(100) ZrWTe8 surface [P422, #89], film 13.0 angstroms in thickness | DFT-PBEsol | surface energy σ: 0.22 J/m²
SnCu, slab model of the (10-10) surface, thickness: approx. 11 Å | DFT (LDA) (remark: doubtful) | density of states within about 0.2 eV of the Fermi energy: 0.471 states/eV per atom